First-principles data

Calculations on ZrCuSiAs-type CeCuOSe (on the lattice of CeCuOTe) with PBEsol yield a lowest optical phonon at the zone centre (negative if imaginary) of 38.74 cm⁻¹.
Calculations on hexagonal PdIrGe in P63mc with PET-OMat-S (machine-learned potential) yield a formation energy of -0.27 eV per atom.
With r2SCAN, we obtain for monoclinic KCd2InTeSe3 in Cm a volume of 32.6 Å³ per atom.
With r2SCAN+SOC, we obtain for Ir2Au in I4/mmm a volume of 15.3 Å³ per atom.
With PET-MAD-S 1.6 (machine-learned potential), we obtain for monoclinic MoW3O12 in Pm (+1.6% biaxial strain in the (001) plane, other dimensions held) (remark: without LO-TO splitting) a highest zone-center phonon frequency of 974 cm⁻¹.
Calculations on tetragonal ScPtCu2 in P4/mmm (at 10 GPa) with HSE06 yield a lowest optical phonon at the zone centre (negative if imaginary) of 131.3 cm⁻¹.
With r2SCAN, we obtain for trigonal ScPd2Ga2 in P-3m1 a density of 7.520 g/cm³, a mean distance to the nearest neighbour of 2.515 Å, a lattice constant a of 4.473 Å, a lattice constant c of 5.063 Å and a mean distance from the Ga site to its 11 nearest neighbours of 2.883 Å.
With HSE06, we obtain for hexagonal Mo2Ru3Ni in P-6m2 (+2.25% shear strain between [11-20] and [1-100]) a computed band gap of 0.00 eV.
With PBEsol+DMFT, we obtain for tetragonal zinc titanium nitride in I-42d (on the lattice of ZnHfN2) a largest lasting moment of a d shell in the paramagnet of 0.000 μB and a largest instantaneous moment of a d shell of 1.351 μB.
Calculations on hexagonal RbCdP in P63/mmc with r2SCAN yield a volume of 30.1 Å³ per atom.
Calculations on hexagonal YPdIn in P-62m with r2SCAN+rVV10+SOC yield a density of states within about 0.2 eV of the Fermi level of 0.627 states/eV per atom.
Calculations on monoclinic CdZn3Se2STe in Cm with r2SCAN yield a mean electron effective mass of 0.13 electron masses.
Calculations on tetragonal Hg4S3Te in P-4m2 with HSE06 (remark: doubtful: it includes the strain energy of another functional's geometry) yield a formation energy of -0.23 eV per atom.
With PBEsol, we obtain for tetragonal PbTiS3 in P4mm (remark: doubtful: the gap is so narrow that the bands may be crossed or inverted) a computed band gap of 0.06 eV.
With HSE06, we obtain for rhombohedral CuInSi2O6 in R32 (remark: doubtful) a computed smallest direct gap of 1.762 eV.
Calculations on tetragonal CaAu2Si2 in I4/mmm with HSE06 yield a lowest optical phonon at the zone centre (negative if imaginary) of 46.43 cm⁻¹.